Calculated properties

bare Co(0001), reaction HfCl4 → HfCl3* + Cl* at a full inhibitor layer of trimethoxy(propyl)silane (bound by Si(nPr)(OMe)3 → SiC6H15O3* + ½ H2; 1.4 per nm²), 1.47 nm² cell, gas at 10 Pa | transition-state theory on r²SCAN+rVV10 (remark: not checked against measurements; a higher saddle may lie on the way; no saddle was found; the product can fall back, so it assumes a further step that takes 1 s; the products lie above the transition state; with estimated vibrations) | log10 of the net rate per site in s⁻¹ at 150 °C, for this reaction in the absence of competing ones -8.1 | log10 of the net rate per site in s⁻¹ at 250 °C, for this reaction in the absence of competing ones -6.6 | log10 of the net rate per site in s⁻¹ at 350 °C, for this reaction in the absence of competing ones -5.5
clean Ru(0001), reaction [C2H5S]* + Ru(tmm)(CO)3 → [C2H5S]Ru(tmm)(CO)2* + CO (Ru(tmm)(CO)3 = tricarbonyl(trimethylenemethane)ruthenium) at a full inhibitor layer of diethyl sulfide (bound by Et2S → C2H5S* + C2H5*; 2.5 per nm²), 1.57 nm² of surface per supercell | r²SCAN+rVV10 (remark: not checked against measurements) | E(adsorbed products) − E(separated reactants) -0.48 eV
clean W(110), HfCl4 adsorbed on a full inhibitor layer of octylphosphonic acid (bound by OctPO3H2 → PC8H18O3* + ½ H2; 5.4 per nm²), 1.48 nm² of surface per supercell | transition-state theory on r²SCAN+rVV10 (remark: not checked against measurements; with estimated vibrations) | log10 of the molecular desorption rate constant in s⁻¹ at 150 °C 12.2
clean Cu(111), (cyclopentadienyl)tris(dimethylamido)hafnium adsorbed on a full inhibitor layer of (dimethylamino)dimethyl(octyl)silane (bound by SiMe2(nOct)(NMe2) → SiC12H28N* + ½ H2; 1.3 per nm²), less one molecule per cell,, 1.48 nm² of surface per supercell | transition-state theory on optB88-vdW//r²SCAN+rVV10 (remark: not checked against measurements; with estimated vibrations) | activation energy for molecular desorption from the Arrhenius equation at 250 °C 1.49 eV | log10 of the molecular desorption rate constant in s⁻¹ at 150 °C 1.3 | log10 of the molecular desorption rate constant in s⁻¹ at 250 °C 4.8 | log10 of the molecular desorption rate constant in s⁻¹ at 350 °C 7.1
a-SiO2 (4.1 OH/nm²), reaction O-H* + Mo(MeCp)(CO)2(NO) → O-Mo(CO)2(NO)* + MeCpH (Mo(MeCp)(CO)2(NO) = dicarbonyl(methylcyclopentadienyl)(nitrosyl)molybdenum) at a full inhibitor layer of acetic acid (bound by AcOH + OH* → C2H3O2* + H2O; 3.4 per nm²), less one molecule per cell,, 1.45 nm² of surface per supercell | r²SCAN+rVV10 (remark: not checked against measurements; a higher saddle may lie on the way; an unconfirmed saddle; one patch of a glass that a learned potential made; the slab has a lower form) | TS energy relative to separated reactants 0.86 eV | transition-state energy relative to the adsorbed state 1.64 eV | inhibitor-induced shift in transition-state energy (inhibited minus uninhibited surface, each at its best site) 0.24 eV
clean Mo(110), bis(cyclopentadienyl)dihydridomolybdenum adsorbed on a full inhibitor layer of acetic acid (bound by AcOH → C2H3O* + O* + ½ H2; 3.9 per nm²), at a gas pressure of 10 Pa, in a 1.54 nm² simulation cell | transition-state theory on rev-vdW-DF2//r²SCAN+rVV10 (remark: not checked against measurements; with estimated vibrations) | common logarithm of the fraction of sites occupied by the intact molecule at equilibrium at 250 °C, disregarding reactions -7.1
disordered RuO2 layer on Ru(0001), with 3.8 OH per nm² (a model of ruthenium's native oxide), reaction Ru(EtCp)2 → C14H17Ru* + H* (by C-H scission; Ru(EtCp)2 = bis(ethylcyclopentadienyl)ruthenium) at a full inhibitor layer of acetic acid (bound by AcOH + OH* → C2H3O2* + H2O; 3.8 per nm²), 1.57 nm² cell | optB88-vdW//r²SCAN+rVV10 (remark: not checked against measurements; its electronic state is in doubt; one patch of a glass that a learned potential made) | E(adsorbed products) − E(separated reactants) -0.30 eV
a-HfO2 (6.7 OH/nm²), reaction O-H* + Hf(NMe2)4 → O-Hf(NMe2)3* + HNMe2 (Hf(NMe2)4 = tetrakis(dimethylamido)hafnium) at a full inhibitor layer of pinacolborane (bound by HBpin + H* → BC6H12O2* + H2; 3.3 per nm²), 1.19 nm² of surface per supercell | rev-vdW-DF2//r²SCAN+rVV10 (remark: not checked against measurements; from a constrained structure, not a true saddle; one patch of a glass that a learned potential made) | TS energy relative to separated reactants 6.27 eV | transition-state energy relative to the adsorbed state 6.87 eV | inhibitor-induced shift in transition-state energy (inhibited minus uninhibited surface, each at its best site) 7.93 eV